{"compound": "BiAlPAs", "space_group": "P-4m2, #115", "method": "r2SCAN meta-GGA", "crystal density [g/cc]": 5.164, "mean nearest-neighbour (NN) spacing [Å]": 2.526, "a [Å]": 4.152, "lattice parameter c [Å]": 12.76, "mean bond length between the Bi site and its 4 nearest neighbours [Å]": 2.824}
{"compound": "WRh2Ni", "space_group": "I4/mmm, #139", "method": "AM05", "DOS within ~0.2 eV of E_F [states/eV per atom]": 0.921, "avg. Fermi velocity v_F [10⁵ m/s]": 3.205}
{"compound": "Cu4Ni2Sn3Sb3", "space_group": "R32, #155", "system": "+3% (11-20) biaxial strain", "method": "r²SCAN+SOC", "DOS within ~0.4 eV of E_F [states/eV per atom]": 0.399}
{"compound": "In3Al2Sb2As3", "space_group": "R3m, #160", "system": "+1% [1-100] uniaxial strain", "method": "r2SCAN meta-GGA", "atomic volume [Å^3/atom]": 29}
{"compound": "MgCd3O4", "space_group": "P-43m", "method": "PBEsol+D3", "remark": "without LO-TO splitting", "highest Γ-point phonon frequency [cm-1]": 496}
{"compound": "NaLiAu2F8", "space_group": "C2/m, #12", "system": "+2.4% (001) biaxial strain", "method": "r2SCAN meta-GGA", "softest optical mode frequency at q = 0 (negative if unstable) [cm-1]": -77.68}
{"compound": "CdVO3", "space_group": "Cmcm", "method": "PBEsol+DMFT", "maximum PM-phase persistent d-shell moment [μB]": 1.011, "maximum instantaneous local moment of a d shell [μB]": 1.590}
{"compound": "SrPd4In", "space_group": "F-43m, #216", "method": "r2SCAN meta-GGA", "crystal density [g/cc]": 9.234, "mean nearest-neighbour (NN) spacing [Å]": 2.858, "a [Å]": 7.673, "mean bond length between the Pd site and its 6 nearest neighbours [Å]": 2.713}
{"compound": "Ti3ZnIn2", "space_group": "P4/mmm", "method": "r2SCAN meta-GGA", "a [Å]": 2.946, "lattice parameter c [Å]": 12.23, "crystal density [g/cc]": 6.861, "mean nearest-neighbour (NN) spacing [Å]": 2.846, "mean interatomic distance between indium and its 12 nearest neighbouring atoms [Å]": 2.984}
{"compound": "MgCN2", "space_group": "R-3m, #166", "method": "HSE06 hybrid DFT", "calculated E_g [eV]": 5.1}
{"compound": "VRuTaO6", "space_group": "P42nm, #102", "method": "GGA-PBEsol", "atomic volume [Å^3/atom]": 11}
{"compound": "CdSbO2F", "space_group": "P21/m, #11", "system": "+0.5% (100) biaxial strain", "method": "SevenNet-l3i5+D3(BJ) (machine-learned potential)", "remark": "without LO-TO splitting", "highest Γ-point phonon frequency [cm-1]": 634}